First-principles data

spinel CdAl$_{2}$O$_{4}$ | PW91 | mean atomic volume: 10.8 Å^3/atom